Simulation summary

Q: What does PW6B95-D3(BJ)//ωB97X-D3(BJ) give for the gas-phase reaction Mo(CO)5 + SiH3NHSiH3 → MoH(N(SiH3)2)(CO)5 (second reactant: a molecular model of an imide bridge; surface modeled: silicon nitride) (remark: not checked against measurements; the path may end in a higher isomer of the product)?
A: The heat of reaction ΔH at 298 K is 30.1 kJ/mol.

Task: estimate the CCSD(T)//ωB97X-D3(BJ) result for the gas-phase silylation MoO2I2 + SiHCl3 → MoO2(SiCl3)I + HI (remark: not checked against measurements; a species has a lower, rearranged form).
Answer: heat of reaction ΔH at 298 K 122.7 kJ/mol

Q: What does ωB97M-V//ωB97X-D3(BJ) give for the bimolecular gas-phase insertion step SiF2 + TiI4 → Ti(SiF2I)I3 (remark: this method missed its lab check on transition metals' reaction enthalpies)?
A: The heat of reaction ΔH at 298 K is -60.2 kJ/mol, the ΔG_rxn (100 °C, 1 bar) is -1.7 kJ/mol, the ΔG_rxn (200 °C, 1 bar) is 14.7 kJ/mol, the ΔG_rxn (300 °C, 1 bar) is 31.1 kJ/mol and the ΔG_rxn (400 °C, 1 bar) is 47.4 kJ/mol.

Q: What does r2SCAN-D4//ωB97X-D3(BJ) give for the gas-phase protolysis Al(CH3)2(OH) + H2O → Al(CH3)(OH)2 + CH4?
A: The heat of reaction ΔH at 298 K is -144.8 kJ/mol.

Q: What does ωB97M-V//ωB97X-D3(BJ) give for the vapor-phase conversion of RuH2Cl2 and SiH4 into RuH3Cl and SiH3Cl by exchange of ligands (remark: not checked against measurements; a species has a lower, rearranged form; a species is a high-lying singlet, not what would really form)?
A: The heat of reaction ΔH at 298 K is 19.4 kJ/mol, the ΔG_rxn (100 °C, 1 bar) is 15.9 kJ/mol, the ΔG_rxn (200 °C, 1 bar) is 14.7 kJ/mol, the ΔG_rxn (300 °C, 1 bar) is 13.4 kJ/mol and the ΔG_rxn (400 °C, 1 bar) is 12.1 kJ/mol.

Q: What does PW6B95-D3(BJ)//ωB97X-D3(BJ) give for the gas-phase oxidative addition NbCp(CO)3 + CH3OH → NbH(CH3O)Cp(CO)3 (remark: the same calculation in ωB97M-V missed its lab check on transition metals' reaction enthalpies)?
A: The heat of reaction ΔH at 298 K is -73.8 kJ/mol.

Task: estimate the r2SCAN-D4//ωB97X-D3(BJ) result for the gas-phase oxygen transfer NbHCp2 + N2O → NbH(O)Cp2 + N2 (remark: the same calculation in ωB97M-V missed its lab check on transition metals' reaction enthalpies).
Answer: heat of reaction ΔH at 298 K -391.6 kJ/mol

Q: What does ωB97M-V//ωB97X-D3(BJ) give for the bimolecular gas-phase insertion step SiHCl + BCl3 → BCl2SiHCl2?
A: The heat of reaction ΔH at 298 K is -182.4 kJ/mol, the ΔG_rxn (100 °C, 1 bar) is -127.4 kJ/mol, the ΔG_rxn (200 °C, 1 bar) is -111.9 kJ/mol, the ΔG_rxn (300 °C, 1 bar) is -96.3 kJ/mol and the ΔG_rxn (400 °C, 1 bar) is -80.9 kJ/mol.

Q: What does r2SCAN-D4//ωB97X-D3(BJ) give for the gas-phase protolysis MoBr4 + (CH3)2NNH2 → Mo(CH3N(CH3)NH)Br3 + HBr (remark: the same calculation in ωB97M-V missed its lab check on transition metals' reaction enthalpies)?
A: The heat of reaction ΔH at 298 K is -9.3 kJ/mol.

Task: estimate the r2SCAN-D4//ωB97X-D3(BJ) result for TaBr4I + HI → TaBr3I2 + HBr (gas-phase protonolysis) (remark: the same calculation in ωB97M-V missed its lab check on transition metals' reaction enthalpies).
Answer: heat of reaction ΔH at 298 K 12.7 kJ/mol

Task: estimate the r2SCAN-D4//ωB97X-D3(BJ) result for the gas-phase reaction between SiH2Cl2 and atomic Br yielding SiHCl2 and HBr by abstraction.
Answer: heat of reaction ΔH at 298 K -0.8 kJ/mol

Q: What does ωB97M-V//ωB97X-D3(BJ) give for the gas-phase ligand exchange MnCp2 + AlCl3 → MnCpCl + AlCpCl2 (remark: not checked against measurements; a ground state's spin is unsure)?
A: The heat of reaction ΔH at 298 K is 2.2 kJ/mol, the ΔG_rxn (100 °C, 1 bar) is -0.8 kJ/mol, the ΔG_rxn (200 °C, 1 bar) is -1.9 kJ/mol, the ΔG_rxn (300 °C, 1 bar) is -3.1 kJ/mol and the ΔG_rxn (400 °C, 1 bar) is -4.3 kJ/mol.